Simulation summary

| Crystal | Case | Functional | Bader charge of Al (one atom 3.0 Å from the defect's centre) [e] | Bader charge of O (one atom 3.1 Å from the defect's centre) [e] | Bader charge of Al (one atom 3.1 Å from the defect's centre) [e] | Bader charge of O (one atom 3.4 Å from the defect's centre) [e] | Bader charge of O (one atom 3.5 Å from the defect's centre) [e] | Bader charge of O (mean over 2 atoms 3.6 Å from the defect's centre) [e] |
|---|---|---|---|---|---|---|---|---|
| corundum (alumina) | complex formed by an O vacancy and N on the O site, net charge +1 e | r²SCAN | 2.49 | -1.68 | 2.48 | -1.67 | -1.67 | -1.67 |